DFT results

[ωB97M-V//ωB97X-D3(BJ)] gaseous RuBr2(CO), name: dibromo(carbonyl)ruthenium: ΔE for anion relaxation from the neutral equilibrium structure = -0.12 eV
[ωB97M-V//ωB97X-D3(BJ)] gaseous Sb(SiMe3)2, name: bis(trimethylsilyl)antimony: ΔE for anion relaxation from the neutral equilibrium structure = -0.16 eV
[ωB97M-V//ωB97X-D3(BJ)] gaseous Fe(acac), name: (acetylacetonato)iron (remark: a ground state's spin is unsure; not a one-electron transition, so may not be a spectrum's first strong band): ΔE for anion relaxation from the neutral equilibrium structure = -0.12 eV
[ωB97M-V//ωB97X-D3(BJ)] gaseous Zr(NEt2)2, name: bis(diethylamido)zirconium (remark: a ground state's spin is unsure; spin-contaminated): ΔE for anion relaxation from the neutral equilibrium structure = -0.10 eV
[ωB97M-V//ωB97X-D3(BJ)] gaseous Ni(MeCp)(OH), name: hydroxo(methylcyclopentadienyl)nickel: ΔE for anion relaxation from the neutral equilibrium structure = -0.32 eV
[ωB97M-V//ωB97X-D3(BJ)] gaseous RuS2, name: ruthenium disulfide (remark: a ground state's spin is unsure): ΔE for anion relaxation from the neutral equilibrium structure = -0.20 eV
[ωB97M-V//ωB97X-D3(BJ)] gaseous GeOI, name: iodooxogermanium: ΔE for anion relaxation from the neutral equilibrium structure = -0.52 eV
[ωB97M-V//ωB97X-D3(BJ)] gaseous Ir(O2CH)2, name: bis(formato)iridium (remark: a ground state's spin is unsure): ΔE for anion relaxation from the neutral equilibrium structure = -0.12 eV
[ωB97M-V//ωB97X-D3(BJ)] gaseous WF3, name: tungsten trifluoride (remark: a ground state's spin is unsure): ΔE for anion relaxation from the neutral equilibrium structure = -0.02 eV
[ωB97M-V//ωB97X-D3(BJ)] gaseous ZrCl3(NMe2), name: trichloro(dimethylamido)zirconium: ΔE for anion relaxation from the neutral equilibrium structure = -0.56 eV
[ωB97M-V//ωB97X-D3(BJ)] gaseous TaCl4(NHtBu), name: (tert-butylamido)tetrachlorotantalum: ΔE for anion relaxation from the neutral equilibrium structure = -0.44 eV
[ωB97M-V//ωB97X-D3(BJ)] gaseous SbBr2, name: antimony dibromide (remark: a ground state's spin is unsure): ΔE for anion relaxation from the neutral equilibrium structure = -0.15 eV
[ωB97M-V//ωB97X-D3(BJ)] gaseous TiCl3(OiPr), name: trichloro(isopropoxo)titanium: ΔE for anion relaxation from the neutral equilibrium structure = -0.69 eV
[ωB97M-V//ωB97X-D3(BJ)] gaseous SeO2Cl, name: chlorodioxoselenium: ΔE for anion relaxation from the neutral equilibrium structure = -0.55 eV
[ωB97M-V//ωB97X-D3(BJ)] gaseous Sn(O)H, name: hydridooxotin: ΔE for anion relaxation from the neutral equilibrium structure = -0.14 eV
[ωB97M-V//ωB97X-D3(BJ)] gaseous TiF2(NMe2), name: (dimethylamido)difluorotitanium (remark: a ground state's spin is unsure): ΔE for anion relaxation from the neutral equilibrium structure = -0.07 eV
[ωB97M-V//ωB97X-D3(BJ)] gaseous Fe(CO)3(NH3), name: amminetricarbonyliron (remark: spin-contaminated): ΔE for anion relaxation from the neutral equilibrium structure = -0.33 eV
[ωB97M-V//ωB97X-D3(BJ)] gaseous FeI2(CO), name: carbonyldiiodoiron: ΔE for anion relaxation from the neutral equilibrium structure = -0.53 eV
[ωB97M-V//ωB97X-D3(BJ)] gaseous MoO2I, name: iododioxomolybdenum (remark: spin-contaminated): ΔE for anion relaxation from the neutral equilibrium structure = -0.48 eV
[ωB97M-V//ωB97X-D3(BJ)] gaseous TiCpMe, name: (cyclopentadienyl)(methyl)titanium (remark: a ground state's spin is unsure; more diffuse functions might bind the anion more): ΔE for anion relaxation from the neutral equilibrium structure = -0.02 eV
[ωB97M-V//ωB97X-D3(BJ)] gaseous Mo(dmae), name: (2-dimethylaminoethoxo)molybdenum (remark: a ground state's spin is unsure): energy of the rearranged anion minimum relative to the vertically formed anion = -0.21 eV
[ωB97M-V//ωB97X-D3(BJ)] gaseous SnCl(NMe2)2, name: chlorobis(dimethylamido)tin: ΔE for anion relaxation from the neutral equilibrium structure = -0.63 eV
[ωB97M-V//ωB97X-D3(BJ)] gaseous NiH, name: nickel monohydride (remark: a ground state's spin is unsure): ΔE for anion relaxation from the neutral equilibrium structure = -0.02 eV
[ωB97M-V//ωB97X-D3(BJ)] gaseous AsS2, name: arsenic disulfide: ΔE for anion relaxation from the neutral equilibrium structure = -0.35 eV